First-principles data

Mn2Ti3V(PO4)6 (P1) | r2SCAN+U shifted to the HSE06 gap | refractive index at 589 nm (at 34° from c): 1.65 | refractive index at 589 nm (at 57° from a): 1.80 | refractive index at 589 nm (at 55° from b): 1.81